{"formula": "Ta3Bi2K2CsO12", "sg": "R-3m", "xc": "DFT (r2SCAN)", "volume per atom [Å^3/atom]": 19}
{"formula": "In2TeSe2", "sg": "R3m", "xc": "DFT (r2SCAN)", "total magnetic moment per atom [μ_B/atom]": 0.0}
{"formula": "Al7Sr2Ge", "sg": "P4/mmm", "xc": "DFT (r2SCAN)", "incompressibility [GPa]": 56}
{"formula": "Sc2S3", "sg": "Fddd", "case": "(010) surface", "xc": "DFT (r2SCAN)", "surface energy [J/m2]": 0.6}
{"formula": "Al3CuHfSc", "sg": "R3m", "xc": "DFT (r2SCAN)", "calculated density [g/cm3]": 6.09, "energy above the convex hull of competing phases [meV atom⁻¹]": 23, "E_coh [eV per atom]": 4.66, "N(EF) [per eV per atom]": 0.63}
{"formula": "Zn9Pd9Si2", "sg": "P21/c", "xc": "DFT (PBEsol)", "formation enthalpy [eV per atom]": -0.5}
{"formula": "V3Mg3O8", "sg": "R-3m", "xc": "a learned potential, on slabs that it relaxed and DFT didn't", "⟨γ⟩_Wulff (MLIP-relaxed slabs, not DFT-relaxed) [J/m2]": 1.41, "area fraction of the dominant facet family in the Wulff shape (MLIP-relaxed slabs, no DFT relaxation) [%]": 39, "flatness of the equilibrium crystal shape from slabs relaxed with a machine-learning potential rather than DFT": 1, "equilibrium crystal shape (ECS) elongation from MLFF-relaxed slabs without DFT relaxation": 1.02, "equilibrium morphology sphericity (slabs optimised by ML potential, not by DFT)": 0.95}
{"formula": "Zn15Li17N16", "sg": "Cmm2", "case": "neutral N vacancy, N-rich growth conditions", "xc": "DFT (r2SCAN)", "defect formation enthalpy ΔHf [eV]": 0.6}